Co4CuAl5 in R-3m, +3% biaxial strain in the (0001) plane; PBEsol; average DOS within approximately ±0.2 eV of the Fermi level 0.602 states/eV per atom; strain energy E_s 24.77 meV per atom; average in-plane stress (tensile positive) 10.83 GPa
C13H12N2O2 in P-1, +0.8% biaxial strain in the (001) plane; r2SCAN+D4; theoretical energy gap 2.54 eV
TaPt2S2Se4 in P3m1, -1% uniaxial strain along [11-20]; rev-vdW-DF2; average DOS within approximately ±0.2 eV of the Fermi level 0.287 states/eV per atom; strain energy E_s 0.707 meV per atom; axial stress under uniaxial loading (tensile positive) -1.088 GPa
tetragonal MnPtPdNi5 in P4/mmm, #123; PET-OMat-S (machine-learned potential); average volume per atom 12.3 Å³ per atom
rhombohedral Sc3In3WO12 in R3, #146; PBEsol; average volume per atom 11.8 Å³ per atom
demicheleite-(Br) (bismuth sulfobromide), biaxially strained by +3.6% in the (010) plane, cell otherwise fixed; rev-vdW-DF2 (remark: doubtful); hole effective mass m_h* harmonically averaged over directions 1.431 mₑ
rhombohedral LaZrN2 in R-3m, #166, under biaxial strain of +2.25% in the (0001) plane; SG4; average volume per atom 14.6 Å³ per atom
Ta3MoN2 in P3m1, -3% biaxial strain in the (0001) plane; r2SCAN+SOC; average volume per atom 12.8 Å³ per atom
LaMnSbO6 in P312, at 9 GPa; PBEsol+U (remark: doubtful); hole effective mass m_h* harmonically averaged over directions 3.112 mₑ
tetragonal TaW6Ru in P4/mmm, #123; SevenNet-0 (machine-learned potential); VRH shear modulus G 29.61 GPa; Hill-averaged Young's modulus 85.95 GPa; C11 351.6 GPa; C12 266.5 GPa; C13 272.8 GPa; C33 333.0 GPa
triclinic C22H12N2O2S in P-1, #2, under an applied pressure of 2 GPa; r2SCAN+D3(BJ) (remark: without LO-TO splitting); highest phonon wavenumber at q = 0 (without LO–TO splitting) 3280 cm-1
tetragonal MgTiGa2 in P4/mmm, #123; PET-MAD-S 1.6 (machine-learned potential); min. optical phonon freq. at Γ (imag. as negative) 128.6 cm-1
trigonal YBiO3 in P-3m1, #164; PBEsol; formation energy from the elements -2.42 eV/atom
monoclinic TlCu3Se2 in C2/m, #12, under biaxial strain of +3% in the (001) plane; HSE06; maximum distance from Se to its first-shell neighbors 2.838 Å; (001) out-of-plane strain -3.737 %
tetragonal V4Re3 in I4/mmm, #139; r2SCAN; formation energy from the elements -0.35 eV/atom
Ru6Ga5P in Immm; r2SCAN; average volume per atom 13.3 Å³ per atom
tetragonal Cs2NaNbOBr5 in I4mm, #107; r2SCAN; formation energy from the elements -1.91 eV/atom
tetragonal Ca2Zn5Al2 in P4/mmm, #123; PBEsol; average volume per atom 19.2 Å³ per atom
monoclinic HfZr3Ni2Ge2Si2 in Cm, #8, under an applied pressure of 5 GPa; PBEsol; average volume per atom 15.5 Å³ per atom
tetragonal FeNi4Zn3 in P4/mmm, #123, under biaxial strain of +2% in the (001) plane; PBEsol; average volume per atom 11.4 Å³ per atom
tetragonal potassium hexabromoplatinate(IV) in P4/mnc, #128, under biaxial strain of +2.25% in the (001) plane; HSE06@PBE; theoretical energy gap 2.27 eV
tetragonal KCu2PO4 in I-42m, #121; r2SCAN; volumetric mass density 4.481 g cm⁻³; mean nearest-neighbour distance 1.835 Å; cell length a 5.312 Å; unit cell dimension c 6.860 Å; average distance from the Cu site to its 4 nearest neighbors 2.137 Å
CdI2-type hafnium ditelluride, uniaxially strained by +1.6% along [11-20]; r2SCAN+D3(BJ); cell length a 3.975 Å; unit cell dimension c 6.731 Å; volumetric mass density 7.748 g cm⁻³; mean nearest-neighbour distance 2.875 Å; d_min(Te–first shell) 2.875 Å; maximum distance from Te to its first-shell neighbors 2.887 Å [experiment: unstrained HfTe2 (hexagonal, P-3m1): a = 3.95, c = 6.66 Å]
Pb2BeZnSe4 in Pmmm; PBEsol; average volume per atom 23.4 Å³ per atom
YGe3 in I4/mmm; PBEsol; bulk elastic modulus 76 GPa
MoTiTe4 in P2/m, on the lattice of HfTiTe4; HSE06; largest atomic spin magnetic moment 2.240 μB
tetragonal Sr3HfTiO7 in I4mm, #107, biaxially strained by +2.25% in the (110) plane, cell otherwise fixed; WC; theoretical energy gap 1.75 eV
hexagonal Hf4C2AsS in P-6m2, #187; PET-OMat-S (machine-learned potential); C44 142.3 GPa; Poisson's ratio (Voigt–Reuss–Hill average) 0.227; aggregate compressional wave velocity V_P 5.289 km s⁻¹; transverse elastic wave velocity in the polycrystal 3.144 km s⁻¹; Debye temperature Θ_D from the average sound velocity 416.5 K
tetragonal TaCoSi in P42/mmc, #131; PBEsol; reflectance R at λ = 589 nm 49.71 %; refractive index n (λ = 589 nm) 4.228; extinction coefficient at 589 nm 2.509; refractive index n (λ = 193 nm) 1.533; extinction coefficient at 193 nm 2.911
C23H12F3NO6Te4 in P-1; r2SCAN+D3(BJ); hole effective mass m_h* harmonically averaged over directions 1.903 mₑ
tetragonal BaLaAlO4 in I4mm, #107; vdW-DF-cx; theoretical energy gap 2.71 eV
cubic MgCr5Se8 in F-43m, #216; LDA; magnetic moment 1.14 μ_B/atom